First-principles data

| formula | space group | method | remark | mixing energy relative to Nb4Co3 and Nb4Ag3 in the P6/mmm structure [meV/atom] |
|---|---|---|---|---|
| Nb4Co2Ag | Cmmm | DFT (LDA) | doubtful: it includes the strain energy of another functional's geometry | 64.26 |